DFT results

NbN (niobium(III) nitride) [P-6m2], carbon trapped by the niobium vacancy by r2SCAN+rVV10 on rescaled r2SCAN geometries (remark: not checked against measurements) → log10 of the vacancies per host atom needed to trap half of the C (100 °C) -30.7, log10 of the vacancies per host atom needed to trap half of the C (400 °C) -17.1, log10 of the vacancies per host atom needed to trap half of the C (800 °C) -10.9
Au (gold) [Fm-3m], bound vacancy–carbon pair by PBEsol on rescaled r2SCAN geometries (remark: not checked against measurements) → log10 of the vacancies per host atom needed to trap half of the C (100 °C) -4.1, log10 of the vacancies per host atom needed to trap half of the C (400 °C) -2.6, log10 of the vacancies per host atom needed to trap half of the C (800 °C) -1.9
NiSi (nickel monosilicide) [Pnma], carbon trapped by the nickel vacancy by RPBE on rescaled r2SCAN geometries (remark: not checked against measurements) → log10 of the vacancies per host atom needed to trap half of the C (100 °C) -22.7, log10 of the vacancies per host atom needed to trap half of the C (400 °C) -12.6, log10 of the vacancies per host atom needed to trap half of the C (800 °C) -7.9